DFT results

Q: What does r2SCAN meta-GGA give for SrSc2Mg9 (R-3m)?
A: The states at the Fermi level per eV per atom of its element (Sr 4d) is 0.87 and the states at the Fermi level per eV per atom of its element (Sc 3d) is 2.14.